Calculated properties

* Hf2Ag2N (P-3m1), (0001) surface: r2SCAN work function 3.79 eV
* Th₂GeTe (R3̄m), (101̄7) surface: PBEsol work function 3.56 eV
* Mg3Ni2 (P42/mnm), (111) surface, no spin: r2SCAN work function 3.69 eV
* SrNb₂Se₄ (P2₁/m), (1 0 0) surface: r2SCAN+rVV10 work function 4.63 eV
* BaPtBi (F4̄3m), (1 1 0) surface: r2SCAN+rVV10 work function 3.43 eV
* Ni₄GeB (Pnma), (1 0 0) surface, spin-unpolarized: r2SCAN work function 4.60 eV
* MgPd₂As (Pnma), (2 0 1) surface: r2SCAN work function 4.58 eV
* Na₂CaPd₂ (I4/mmm), (0 0 1) surface: r2SCAN work function 2.39 eV
* YAu₃ (Pmmn), (0 2 1) surface: r2SCAN work function 4.08 eV
* W₇Mo (R3̄m), (134̄1) surface: r2SCAN work function 4.27 eV
* Mn₂Co₁₁Pt₇ (P1̄), (0 0 1) surface: r2SCAN work function 4.81 eV
* PaPtAl (F4̄3m), (2 1 0) surface: r2SCAN work function 3.91 eV